compound; symmetry; functional; result
AgCu3Pd12; P4/mmm; r²SCAN; "unscreened plasma energy of free electrons 6.22 eV; least unscreened plasma energy over polarisations 6.05 eV; lowest plasmon 7.54 eV; plasmonic quality −ε1/ε2 at 633 nm 0.71; sunlight absorbed by an opaque piece 27 %; daylight through a 10 nm film 24 %"
LaIr4In6; I-42m; r²SCAN; "unscreened plasma energy of free electrons 2.32 eV; least unscreened plasma energy over polarisations 2.06 eV; lowest plasmon 12.03 eV; sunlight absorbed by an opaque piece 48 %; daylight through a 10 nm film 31 %; width of hyperbolic range 0.00 eV"
Cu2InSc; P63/mmc; r²SCAN; "unscreened plasma energy of free electrons 4.27 eV; least unscreened plasma energy over polarisations 3.66 eV; lowest plasmon 12.76 eV; sunlight absorbed by an opaque piece 45 %; daylight through a 10 nm film 30 %; width of hyperbolic range 0.00 eV"
Sr2IrGa; R3m; r2SCAN+rVV10; "unscreened plasma energy of free electrons 3.35 eV; least unscreened plasma energy over polarisations 2.78 eV; lowest plasmon 6.04 eV; sunlight absorbed by an opaque piece 45 %; daylight through a 10 nm film 35 %; width of hyperbolic range 0.00 eV"
Y4RhZn3; P4/mmm; r²SCAN; "unscreened plasma energy of free electrons 4.22 eV; least unscreened plasma energy over polarisations 3.41 eV; lowest plasmon 12.69 eV; plasmonic quality −ε1/ε2 at 633 nm 0.22; sunlight absorbed by an opaque piece 45 %; daylight through a 10 nm film 35 %"
AlBaSn3; I4mm; r²SCAN; "unscreened plasma energy of free electrons 5.53 eV; least unscreened plasma energy over polarisations 1.56 eV; lowest plasmon 11.74 eV; sunlight absorbed by an opaque piece 38 %; daylight through a 10 nm film 19 %; width of hyperbolic range 0.62 eV"
AlB2-type YB2; P6/mmm; r²SCAN; "unscreened plasma energy of free electrons 5.21 eV; least unscreened plasma energy over polarisations 4.80 eV; lowest plasmon 1.31 eV; width of clear window above plasmon 0.00 eV; sunlight absorbed by an opaque piece 54 %; daylight through a 10 nm film 48 %"
AuLa3Mg3Pt2; P-62m; r²SCAN; "unscreened plasma energy of free electrons 3.36 eV; least unscreened plasma energy over polarisations 2.81 eV; lowest plasmon 10.65 eV; plasmonic quality −ε1/ε2 at 633 nm 0.44; sunlight absorbed by an opaque piece 38 %; daylight through a 10 nm film 31 %"
CO3Ti8; C2/m; r²SCAN; "unscreened plasma energy of free electrons 2.80 eV; least unscreened plasma energy over polarisations 2.38 eV; lowest plasmon 17.66 eV; sunlight absorbed by an opaque piece 47 %; daylight through a 10 nm film 26 %; width of hyperbolic range 0.00 eV"
Hf3P3Pd4; Pnma; r²SCAN; "unscreened plasma energy of free electrons 1.85 eV; least unscreened plasma energy over polarisations 1.61 eV; lowest plasmon 19.16 eV; sunlight absorbed by an opaque piece 49 %; daylight through a 10 nm film 21 %; width of hyperbolic range 0.00 eV"
CrPd2Pt; P4/mmm; r²SCAN; "unscreened plasma energy of free electrons 5.23 eV; least unscreened plasma energy over polarisations 5.11 eV; lowest plasmon 8.31 eV; plasmonic quality −ε1/ε2 at 633 nm 0.79; sunlight absorbed by an opaque piece 28 %; daylight through a 10 nm film 27 %"
Nb2Rh3Zn; P4/mmm; r²SCAN; "unscreened plasma energy of free electrons 6.25 eV; least unscreened plasma energy over polarisations 5.66 eV; lowest plasmon 12.57 eV; plasmonic quality −ε1/ε2 at 633 nm 0.05; sunlight absorbed by an opaque piece 36 %; daylight through a 10 nm film 16 %"
Heusler GaNi2Ti; -; r²SCAN; "unscreened plasma energy of free electrons 4.02 eV; lowest plasmon 16.02 eV; sunlight absorbed by an opaque piece 48 %; daylight through a 10 nm film 21 %; mean interband ε2 from 800 to 2500 nm 25"
NiRhSc4; C2/c; r²SCAN; "unscreened plasma energy of free electrons 2.22 eV; least unscreened plasma energy over polarisations 1.58 eV; lowest plasmon 12.05 eV; plasmonic quality −ε1/ε2 at 633 nm 0.08; sunlight absorbed by an opaque piece 45 %; daylight through a 10 nm film 33 %"
PtRu4Y5; P4/mmm; r²SCAN; "unscreened plasma energy of free electrons 5.36 eV; least unscreened plasma energy over polarisations 5.22 eV; lowest plasmon 11.59 eV; plasmonic quality −ε1/ε2 at 633 nm 0.28; sunlight absorbed by an opaque piece 40 %; daylight through a 10 nm film 37 %"
B6Nb3V2; Cmmm; r²SCAN; "unscreened plasma energy of free electrons 4.57 eV; least unscreened plasma energy over polarisations 4.25 eV; lowest plasmon 23.18 eV; sunlight absorbed by an opaque piece 41 %; daylight through a 10 nm film 22 %; width of hyperbolic range 0.00 eV"
LaPd6Y; P4/mmm; r²SCAN; "unscreened plasma energy of free electrons 4.27 eV; lowest plasmon 1.04 eV; width of clear window above plasmon 0.00 eV; sunlight absorbed by an opaque piece 52 %; daylight through a 10 nm film 20 %; width of hyperbolic range 0.00 eV"
GeSb3Zr5; P63/mcm; r²SCAN; "unscreened plasma energy of free electrons 2.76 eV; least unscreened plasma energy over polarisations 2.47 eV; lowest plasmon 17.64 eV; plasmonic quality −ε1/ε2 at 633 nm 0.13; sunlight absorbed by an opaque piece 43 %; daylight through a 10 nm film 29 %"
NbTa3W; C2/m; r²SCAN; "unscreened plasma energy of free electrons 6.49 eV; least unscreened plasma energy over polarisations 6.36 eV; lowest plasmon 23.19 eV; plasmonic quality −ε1/ε2 at 633 nm 0.01; sunlight absorbed by an opaque piece 33 %; daylight through a 10 nm film 27 %"
PdAu5Zn8; I-4; r²SCAN; "unscreened plasma energy of free electrons 6.42 eV; least unscreened plasma energy over polarisations 6.04 eV; lowest plasmon 11.70 eV; plasmonic quality −ε1/ε2 at 633 nm 2.0; sunlight absorbed by an opaque piece 15 %; daylight through a 10 nm film 24 %"
Ca2Pt3Sr2; R-3m; r²SCAN; "unscreened plasma energy of free electrons 2.38 eV; lowest plasmon 10.34 eV; sunlight absorbed by an opaque piece 46 %; daylight through a 10 nm film 27 %; width of hyperbolic range 0.00 eV; mean interband ε2 from 800 to 2500 nm 29"
Ir4Sn3Sr2Zn; P-4m2; r²SCAN; "unscreened plasma energy of free electrons 3.51 eV; least unscreened plasma energy over polarisations 2.95 eV; lowest plasmon 13.09 eV; plasmonic quality −ε1/ε2 at 633 nm 0.13; sunlight absorbed by an opaque piece 42 %; daylight through a 10 nm film 26 %"
LaPdPt2; P4/mmm; r²SCAN; "unscreened plasma energy of free electrons 5.03 eV; least unscreened plasma energy over polarisations 4.43 eV; lowest plasmon 1.13 eV; width of clear window above plasmon 0.00 eV; sunlight absorbed by an opaque piece 50 %; daylight through a 10 nm film 17 %"
Zr4SnGe; P4/mcc; r²SCAN; "unscreened plasma energy of free electrons 3.19 eV; least unscreened plasma energy over polarisations 2.51 eV; lowest plasmon 16.52 eV; sunlight absorbed by an opaque piece 46 %; daylight through a 10 nm film 26 %; width of hyperbolic range 0.00 eV"